Calculated properties

an isolated pair of neutral Ne and Cs atoms, lowest electronic state found, classical scattering by the repulsive part of the potential, by centre-of-mass energy / scalar-relativistic r²SCAN (remark: not checked against measurements) / transport cross-section σ_tr at E = 100 eV: 3.62 Å² / transport cross-section σ_tr at E = 300 eV: 2.16 Å² / transport cross-section σ_tr at E = 1000 eV: 1.07 Å²
α-AlF₃(011̄2) with one extra AlF₃ formula unit, reaction Al(SCH3)2* + F* + CH3SH(g) → Al(SCH3)3* + HF(g) at the added Al atom (originally bonded to 5 F), 1.92 nm² cell / r²SCAN+rVV10 (remark: not checked against measurements) / reaction energy of the ligand's uptake: 0.89 eV
gaseous InO⁺, in loosely held pieces, cation of: indium monoxide / ωB97M-V//ωB97X-D3(BJ) / 2S+1 (ground state): 3
4H-carborundum (P6₃mc, no. 186), O_C-N_C, 4H polytype, charge +1, on the C site with 4 Si at 1.89 Å, atom: N with 3 Si at 1.81 to 1.82 Å, part of the defect / DFT (r2SCAN) / QTAIM atomic charge of N in the ground state: -2.25 e
2H-tungsten(IV) sulfide (P6₃/mmc, no. 194), Sn_W / r²SCAN+rVV10 (remark: the spin is unsure) / number of unpaired electrons in the -1 charge state: 1 / number of unpaired electrons in the -2 charge state: 0.0 / μ_Sn in the PAW sphere at defect charge state q = -1: 0.01 Bohr magnetons
amorphous In-Ga-Zn oxide (In:Ga:Zn = 1:3:6), Zn atom (bonded to 4 O; 3.87 Å from the defect) at an O vacancy (charge +2; the missing O was bonded to 1 Ga and 3 Zn; nearest metals Zn at 2.0 Å, Zn at 2.5 Å, Zn at 2.7 Å, Ga at 2.8 Å and Ga at 3.1 Å) / DFT (r2SCAN) (remark: such values missed their lab check; a learned potential made the glass; includes a lasting rearrangement of the glass) / ⁶⁷Zn NQCC (C_Q): -24.3 MHz / EFG asymmetry parameter η: 0.85
MnP-type NiSi(010) / one sheet of graphene / MnP-type NiSi(010) junction, listed from the bottom up, matched at 3:16:3 surface cells, strained by up to 1.9%, each crystal's close-packed rows turned from the last one's by 10° then 10°, taking the sheet's zigzag rows / r²SCAN+rVV10 (remark: an idealized interface; a lower structure may exist) / interlayer spacing (between the graphene and the upper NiSi): 2.45 Å / shortest C-Si distance (between the graphene and the upper NiSi): 2.00 Å / shortest C-Ni distance (between the graphene and the upper NiSi): 2.37 Å
Ga₂O₃ (amorphous), O atom (bonded to 3 Ga; 3.78 Å from the defect) at an O vacancy holding one H (charge +1; as H on metal; the missing O was bonded to 3 Ga; nearest metals Ga at 1.8 Å, Ga at 2.0 Å, Ga at 2.9 Å, Ga at 3.0 Å and Ga at 3.4 Å) / HSE06 on r²SCAN geometries (remark: such values missed their lab check; a learned potential made the glass) / ¹⁷O QCC (C_Q): 4.67 MHz
Ge–Ge bond scission by HF₂⁻ in water for the germanium model cluster Ge(GeH₃)₂F–GeH₃, 3 further explicit waters, etchant at 1 mol/L, associative path / ωB97M-V/C-PCM//B3LYP-D4 (remark: this method missed its lab check; the change with temperature is unreliable; ωB97M-V's barriers for Ge and SiGe are far above those from measured etch rates) / per-bond log10 TST rate (rate in s⁻¹) for 1 M etchant at T = 80 °C: -6.8
the reaction CH3N* → CH2N* + H* on Hf/N-terminated HfN(100) / rev-vdW-DF2 (remark: this method missed its lab check; the program warned about an electronic state) / activation barrier relative to the adsorbed reactant: 0.50 eV
free pair of neutral selenium atoms, lowest electronic state found, spin-unrestricted / scalar-relativistic r²SCAN / ⟨S²⟩ value at R = 2 Å: 2.01
Me-amd* + SiI₃* formation from SiI₃N(C(CH₃)(NCH₃))(CH₃)* on (111)-oriented, Si-terminated CoSi₂, Me-amd: N,N'-dimethylacetamidinate / harmonic transition-state theory on RPBE//rev-vdW-DF2 (remark: a lower, chelated state may have been missed; only an estimate, as no saddle converged; the reactant is unbound in this method, so this means little) / log10(k_f/s⁻¹) at 200 °C: 0.7 / log10(k_f/s⁻¹) at 300 °C: 2.8 / log10(k_f/s⁻¹) at 400 °C: 4.3
NH₂/NH-terminated amorphous Si₃N₄ (4.3 NH₂/nm², 4.3 NH/nm²), reaction [C5H7O2]* + Ru(chd)(CO)3 → [C5H7O2]Ru(chd)(CO)2* + CO (Ru(chd)(CO)3 = tricarbonyl(1,3-cyclohexadiene)ruthenium) at a full inhibitor layer of acetylacetone (enol) (bound by Hacac + NH2* → C5H7O2* + NH3; 3.4 per nm²), less one molecule per cell,, 1.16 nm² cell / r²SCAN+rVV10 (remark: not checked against measurements; its edge-sharing tetrahedra may be unusually reactive; one patch of a glass that a learned potential made; the slab has a lower form) / ΔE_rxn (separated reactants → adsorbed products): 0.81 eV
the aqueous cleavage of the Si-Si bond of Si(SiH3)2(OH)-SiH3 (a cluster model of silicon) by HF with HCl, 3 further explicit waters, etchant at 1 mol/L, its parts already together, associative path / LC-ωPBE-D3(BJ)/SMD//B3LYP-D4 (remark: this method missed its lab check; the change with temperature is unreliable) / per-bond log10 TST rate (rate in s⁻¹) for 1 M preassociated etchant at T = 80 °C: -8.7
intermediate in the aqueous cleavage of the Si-O bond of Si(OH)2(O⁻)-OSiH3 (a cluster model of SiO2 in an alkali) by H3PO4, 3 further explicit waters, etchant at 1 mol/L, associative path; at this point: adduct / B3LYP-D4/C-PCM / Si–O(leaving group) distance: 1.736 angstrom
hydrogenated amorphous silicon, with 10% H (modelled as H12Si108), one CO molecule, at one cell's lowest site, centred 2.63 Å from the nearest atom of the undisturbed glass, closest contact O to H 2.65 Å / PBE0-D3(BJ) on r²SCAN+rVV10 geometries (remark: not checked against measurements; a learned potential made the glass; for the intact gas, which may also react with the glass) / incorporation energy relative to the isolated gas species (negative if bound): -0.36 eV
F on O's site in amorphous InGaZnO4 of low density (4.75 g/cm³), at an O site originally bonded to Ga at 1.80 Å, Zn at 1.91 Å, Zn at 2.10 Å, Fermi level at the conduction band minimum, against ½F2 and ½O2 / DD-PBE0 (remark: a learned potential made the glass; not checked against measurements; one site in one model) / formation energy in charge state +1: -0.04 eV / formation energy in charge state -1: -0.19 eV
the gas-phase reaction TeMe(NiPr2) → TeMe + NiPr2 / ωB97M-V//PBE0-D3(BJ) (remark: not checked against measurements; spin-orbit coupling is treated only roughly) / BDE at 298 K: 163.0 kJ mol⁻¹ / reaction Gibbs energy, Δ_rG, at T = 298 K and p = 1 bar: 109 kJ mol⁻¹ / reaction Gibbs energy, Δ_rG, at T = 500 K and p = 1 bar: 71 kJ mol⁻¹ / reaction Gibbs energy, Δ_rG, at T = 700 K and p = 1 bar: 33 kJ mol⁻¹
reaction Ni(CH3N(CH2)CH2CH(CH3)O)* → Ni* + CH3N(CH2)CH2CH(CH3)O* on Ni-terminated δ-Ni2Si(100) (axes b < a < c) / rev-vdW-DF2 (remark: this method missed its lab check; the barrier may be too low, as DFT didn't follow the whole path; DFT didn't follow the whole path) / activation barrier relative to the adsorbed reactant: 0.96 eV
gaseous IrO(OH)2, name: dihydroxooxoiridium / B2GP-PLYP-D3(BJ)//ωB97X-D3(BJ) (remark: not checked against measurements; a ground state's spin is unsure) / adiabatic electron affinity E_ea: 1.72 eV / VDE of the anion: 2.89 eV
adsorbate-free Sb-terminated Si(001) surface with 2×1 periodicity, reaction Si (adatom) + Sb (top layer) → Si (top layer) + Sb (adatom) (an adatom's exchange into the top layer), 2.36 nm² cell / r²SCAN+rVV10 / lower bound on the imaginary frequency of the transition state: 77 1/cm
amorphous SiO2, one triplet O2 molecule, at one cell's bottleneck, in a ring of 8 Si and 8 O atoms, centred 2.06 Å from the nearest atom of the undisturbed glass, closest contact O to O 2.56 Å / r²SCAN+rVV10 (remark: a learned potential made the glass; the search can miss sites where the gas takes an electron or reacts) / distance covered in the barrier-crossing hop: 5.0 angstrom / largest net atomic displacement in the glass network on barrier crossing: 0.3 angstrom / energy barrier for that single jump from its higher-energy side at coarser settings: 0.61 eV / E_m of that single hop from its lower-energy site (coarser settings): 0.93 eV
zinc-blende Si₀.₅Ge₀.₅, Siᵢ, an ordered alloy, charge +1, spin 1/2, about C1 symmetry, nucleus: Ge with 3 Si at 2.37 to 2.44 Å and 1 Ge at 2.49 Å, 3.5 Å from the atom with the most spin / PBEsol on HSE06 geometries (remark: this charge is never the stable one; sensitive to the k-mesh) / Voronoi spin population of the atom: 0.063 electrons
gaseous IrBr(CO)⁺, doublet, cation of: bromo(carbonyl)iridium / ωB97X-D3(BJ) / ω_harm (mode 1 of 6, numbered by increasing wavenumber): 95 1/cm / ω_harm (mode 2 of 6, numbered by increasing wavenumber): 323 1/cm / ω_harm (mode 3 of 6, numbered by increasing wavenumber): 431 1/cm / ω_harm (mode 4 of 6, numbered by increasing wavenumber): 472 1/cm / ω_harm (mode 5 of 6, numbered by increasing wavenumber): 538 1/cm / ω_harm (mode 6 of 6, numbered by increasing wavenumber): 2267 1/cm
otherwise Cl-covered Si(001) with a (2×1) reconstruction, reaction H* + H* → H2(g) (recombinative desorption) at the two atoms of one dimer (Si-H and Si-H), 2.36 nm² cell / transition-state theory on r²SCAN+rVV10 (remark: this method missed its lab check on barriers) / log k (base 10, s⁻¹), 400 °C: -6.1 / log k (base 10, s⁻¹), 600 °C: -1.6 / log k (base 10, s⁻¹), 800 °C: 1.2 / log k (base 10, s⁻¹), 1000 °C: 3.2
amorphous HfO2 on amorphous InGa3Zn2O8, Hf atom (bonded to 5 O at 1.97 to 2.18 Å; 4.4 Å into the amorphous HfO2 from the interface) in a stack / hybrid DFT (HSE06) (remark: one small model of the interface) / IAO-derived net atomic charge q(Hf) in the ground state: 1.54 e
amorphous multicomponent oxide with In, Ga and Zn cations in a mole ratio of 3:1:1, O atom (bonded to 2 In and 2 Zn; 2.65 Å from the defect) at an O vacancy (charge 0; the missing O was bonded to 2 In and 1 Zn; nearest metals In at 1.7 Å, Zn at 1.8 Å, In at 1.9 Å, In at 3.3 Å and Zn at 3.3 Å) / DFT (r2SCAN) (remark: such values missed their lab check; a learned potential made the glass; it may ionize in a larger cell; includes a lasting rearrangement of the glass) / ¹⁷O QCC (C_Q): -2.80 MHz / EFG asymmetry parameter η: 0.69
hydroxylated monoclinic ZrO₂(1̄11) surface (4.5 bridging OH/nm²), C atom (in C4H9S; bonded to 3 H and C) of reacted BuSH (split into C4H9S (on Zr) and H (on O)), coverage 0.75 per nm² / PBEsol ΔSCF on r²SCAN+rVV10 geometries (remark: its lab check passed, but had no case like this; other products may be lower) / C 1s core ionization energy (relative to the vacuum level of the surface with no adsorbate, calibrated using one experimental peak): 289.15 eV
zinc-blende GaAs (F-43m), vacancy of As, in its lowest form at each charge / hybrid DFT (HSE06) / (+1/-1) charge transition level above the VBM: 0.80 eV / pressure coefficient of the (+1/-1) charge transition level with respect to the valence band edge: -59 meV/GPa / ∂(E_CBM − ε(+1/-1))/∂P: 176 meV/GPa
clean TiN(100), reaction [C4H10N]* + Ru(tmm)(CO)3 → [C4H10N]Ru(tmm)(CO)2* + CO (Ru(tmm)(CO)3 = tricarbonyl(trimethylenemethane)ruthenium) at a full inhibitor layer of butylamine (bound by BuNH2 → C4H10N* + ½ H2; 5.6 per nm²), 1.78 nm² cell, gas at 10 Pa / transition-state theory on rev-vdW-DF2//r²SCAN+rVV10 (remark: not checked against measurements; from a constrained structure, not a true saddle; with estimated vibrations) / log10 of the reactive sticking probability at 250 °C: -43.2
gas-phase dissociation SnMe3(OAc) → SnMe3 + OAc / ωB97M-V//ωB97X-D3(BJ) (remark: not checked against measurements) / 0 K bond dissociation energy: 4.22 eV
AlCp adsorbed on Al/Ni-terminated NiAl(110) / detailed balance with unit sticking on r²SCAN+rVV10//rev-vdW-DF2 (remark: the same calculation in rev-vdW-DF2 missed its lab check on binding energies) / log₁₀ of the desorption rate coefficient in s⁻¹ at 200 °C: -13.4 / log₁₀ of the desorption rate coefficient in s⁻¹ at 300 °C: -8.3 / log₁₀ of the desorption rate coefficient in s⁻¹ at 400 °C: -4.7